Simulation summary

rev-vdW-DF2 predicts that the V<sub>Te</sub><sup>0</sup> defect in Zr<sub>2</sub>N<sub>2</sub>Te (space group P-3m1) (30-atom cell, chemical potentials of the pure elements) (remark: doubtful: it includes the strain energy of another functional's geometry) has a defect formation energy of 2.28 eV.

DFT (PBEsol) predicts that CdHg4Se4Te (space group I-4m2) has a bulk modulus B of 50 GPa.

PET-OMAD-S (machine-learned potential) predicts that the In<sub>Zn</sub> defect in Ni<sub>6</sub>Zn<sub>2</sub>N (space group P4/mmm) (1-in-8 replacement) has an energy of substitution of 0.31 eV.

DFT (PBEsol) predicts that Ag substituting for Rh (8-fold site) in Rh3NiZn4 (space group P4/mmm) (1 in 12) has an energy of substitution of 0.09 eV.

DFT (PBEsol) gives the S<sub>Cr</sub><sup>0</sup> defect in Cr<sub>4</sub>NiGaS<sub>8</sub> (space group F-43m) (periodic cell with 28 atoms) an average DOS within approximately ±0.4 eV of the Fermi level of 0.371 states/eV per atom, a degree of spin polarisation around E<sub>F</sub> of 41.43 %, a net spin magnetisation per cell of 19.42 μ_B and a largest local magnetic moment (spin contribution) of 2.628 μ_B.

r2SCAN meta-GGA predicts that BaAuSn (space group Imm2) has an a-axis length of 4.989 angstrom, a b of 8.258 angstrom, a c of 8.555 angstrom, a density of 8.537 g/cm^3, an avg. NN distance r<sub>NN</sub> of 3.066 angstrom and a shortest interatomic distance of 2.886 angstrom.

r2SCAN meta-GGA gives the (100) Fe<sub>5</sub>Ga surface (space group C2/m) (3.4 Å thick layer) a magnetization M of 2.45 μB/atom.

DFT (PBEsol) gives the V<sub>Hf</sub><sup>0</sup> defect in Sc<sub>3</sub>Hf<sub>3</sub>MnBi<sub>2</sub> (space group P-62m) (periodic cell with 27 atoms) an average DOS within approximately ±0.4 eV of the Fermi level of 0.914 states/eV per atom, a net spin magnetisation per cell of 0.000 μ_B, a largest local magnetic moment (spin contribution) of 0.000 μ_B and a degree of spin polarisation around E<sub>F</sub> of 0.36 %.

r2SCAN meta-GGA gives a neutral Pd vacancy (site 2 of 2) in Pd3AgS4 (space group P42/m) (32-atom cell) a mean outward relaxation of the nearest neighbours around the defect of 0.010 angstrom and a maximum displacement of a host atom from its unrelaxed position of 0.123 angstrom.

PET-MAD-S 1.6 (machine-learned potential) gives Fr<sub>3</sub>CsH<sub>4</sub>O<sub>4</sub> (space group P1) a speed of sound (shear waves, polycrystal) of 1.476 km s⁻¹ and a θ<sub>D</sub> from elastic constants of 181.1 K.

PET-MAD-S 1.6 (machine-learned potential) gives Ge substituting for In (site 2 of 2) in Ca9In3O2 (space group P-3m1) (1 in 6) an energy of substitution of -0.29 eV.

r2SCAN meta-GGA gives Ni substituting for Cu (next to 10 Cu and 2 Ir) in IrCu7 (space group Fm-3m) (1 in 28) an a-axis length of 7.241 angstrom, an average distance from the dopant site to its 12 nearest neighbors of 2.549 angstrom and a volume change per atom of -0.309 %.